Computed values

Al3PAsSb(010) surface (Cm), 6.1 Å film | revPBE | electron affinity χ 4.88 eV
W2S3Se (Pm), freestanding sheet, 1 layer | PBE+D3(BJ) (remark: doubtful) | electron affinity χ 3.46 eV
Ga4AlP2As3 (I-4m2), (100) surface, 7.9 Å film | HSE06 | electron affinity χ 3.88 eV
antifluorite Li2O(111) surface, 10.7 Å film | HSE06@PBE | electron affinity χ 0.90 eV
BiF3(001) surface (Pnma), 7.6 Å film | HSE06 | electron affinity χ 3.00 eV
GaAl2P2N (Imm2), (100) surface, 9.0 Å film | PBEsol | electron affinity χ 4.39 eV
layered hexagonal AlN(0001) surface, 8.4 Å film | LDA | electron affinity χ 2.41 eV [experiment: AlN (wurtzite, P63mc): electron affinity 1.9 eV (298 K)]
ZnTiO3(010) surface (Pna21), 7.6 Å film | PBE | electron affinity χ 4.14 eV
CuPt-type InGaAs2(11-20) surface, 8.3 Å film | PBEsol | electron affinity χ 3.94 eV
Zn5S2Se2Te(100) surface (Imm2), 8.0 Å film | PBE | electron affinity χ 3.27 eV
rocksalt PbS(001) surface, 11.8 Å film | PBEsol | electron affinity χ 3.28 eV [experiment: PbS (Fm-3m): electron affinity 4.6 eV (300 K)]
scheelite-type LuVO4 (I41/a), (001) surface, 8.2 Å film | PBEsol | electron affinity χ 4.88 eV
Mg4SSe3(11-20) surface (P-6m2), 4.5 Å film | r2SCAN | electron affinity χ 2.90 eV
CsRbCl2(10-10) surface (P-3m1), 8.0 Å film | HSE06@PBE | electron affinity χ 1.48 eV
BiSbTe3, freestanding sheet | HSE06@PBE | electron affinity χ 4.27 eV
rhombohedral AlF3(10-10) surface, 5.7 Å film | PBEsol | electron affinity χ 3.88 eV
half-Heusler NbCoSn(110) surface, 8.3 Å film | PBEsol | electron affinity χ 4.36 eV
Sb2S3 (C2/m), sheet, 2 layers | HSE06@PBE | electron affinity χ 4.59 eV
3C-SiC (F-43m), (110) surface, 13.9 Å film, hydrogen-capped | PBE | electron affinity χ 3.30 eV
α-CaF2(111) surface, 9.4 Å film | PBE | electron affinity χ 1.31 eV
Sn2SSe3 (P21/m), freestanding sheet, 2 layers | rev-vdW-DF2 | electron affinity χ 5.50 eV
In2SeS (P-3m1), freestanding sheet, 2 layers | LDA | electron affinity χ 4.69 eV
PbSnTe2(110) surface (P4/mmm), 19.4 Å film | HSE06@PBE | electron affinity χ 3.42 eV
Na2PbO2(010) surface (P212121), 6.8 Å film | r2SCAN | electron affinity χ 2.13 eV